Calculated properties

Task: estimate the DFT (r2SCAN) result for Sc2GaAs in Cmcm.
Answer: E_form -1.1 eV/atom